Calculations on Zr4TiZn [P4/mmm] with r2SCAN (remark: metallic, and in good metals electrons carry most of the heat) yield an electronic thermal conductivity by Wiedemann Franz at 300 K (PBEsol) of 9.7 W/(m K), a bulk over shear modulus of 2.69, a longitudinal sound speed of 4.79 km/s, a transverse sound speed of 2.39 km/s, a mean sound speed of 2.68 km/s, a Debye temperature of 289 K and a minimum lattice thermal conductivity of 0.70 W/(m K).

With r2SCAN, we obtain for CaNiRuB2 [I-4m2] (remark: metallic, and in good metals electrons carry most of the heat) an electronic thermal conductivity by Wiedemann Franz at 300 K of 16 W/(m K), a bulk over shear modulus of 1.38, a longitudinal sound speed of 6.01 km/s, a transverse sound speed of 3.65 km/s, a mean sound speed of 4.03 km/s, a Debye temperature of 502 K and a minimum lattice thermal conductivity of 1.3 W/(m K).

Calculations on B2 AuZn [Pm-3m] with r2SCAN (remark: metallic, and in good metals electrons carry most of the heat) yield an electronic thermal conductivity by Wiedemann Franz at 300 K of 70 W/(m K), a bulk over shear modulus of 6.06, a longitudinal sound speed of 3.46 km/s, a transverse sound speed of 1.27 km/s, a mean sound speed of 1.44 km/s, a Debye temperature of 172 K and a minimum lattice thermal conductivity of 0.53 W/(m K).

Calculations on Nb2Cr3Al [R-3m] with r2SCAN (remark: metallic, and in good metals electrons carry most of the heat) yield an electronic thermal conductivity by Wiedemann Franz at 300 K of 39 W/(m K), a bulk over shear modulus of 2.28, a longitudinal sound speed of 6.86 km/s, a transverse sound speed of 3.61 km/s, a mean sound speed of 4.04 km/s, a Debye temperature of 497 K and a minimum lattice thermal conductivity of 1.3 W/(m K).

Calculations on Hf3O [R-3c] with r2SCAN (remark: metallic, and in good metals electrons carry most of the heat) yield an electronic thermal conductivity by Wiedemann Franz at 300 K of 15 W/(m K), a bulk over shear modulus of 1.87, a longitudinal sound speed of 4.50 km/s, a transverse sound speed of 2.52 km/s, a mean sound speed of 2.80 km/s, a Debye temperature of 323 K and a minimum lattice thermal conductivity of 0.80 W/(m K).

Calculations on Zn2InAl2 [I4/mmm] with r2SCAN (remark: metallic, and in good metals electrons carry most of the heat) yield an electronic thermal conductivity by Wiedemann Franz at 300 K of 93 W/(m K), a bulk over shear modulus of 1.82, a longitudinal sound speed of 4.65 km/s, a transverse sound speed of 2.62 km/s, a mean sound speed of 2.91 km/s, a Debye temperature of 329 K and a minimum lattice thermal conductivity of 0.79 W/(m K).

With r2SCAN, we obtain for AlB [R3m] (remark: metallic, and in good metals electrons carry most of the heat) an electronic thermal conductivity by Wiedemann Franz at 300 K (PBEsol) of 100 W/(m K), a bulk over shear modulus of 1.67, a longitudinal sound speed of 9.35 km/s, a transverse sound speed of 5.39 km/s, a mean sound speed of 5.99 km/s, a Debye temperature of 799 K and a minimum lattice thermal conductivity of 2.3 W/(m K).

With r2SCAN, we obtain for hexagonal Sc3In [P63/mmc] (remark: metallic, and in good metals electrons carry most of the heat) an electronic thermal conductivity by Wiedemann Franz at 300 K (PBEsol) of 15 W/(m K), a bulk over shear modulus of 1.58, a longitudinal sound speed of 5.27 km/s, a transverse sound speed of 3.09 km/s, a mean sound speed of 3.42 km/s, a Debye temperature of 358 K and a minimum lattice thermal conductivity of 0.78 W/(m K). In the lab, it shows a Debye temperature of 343 K (from elastic constants, sound velocity).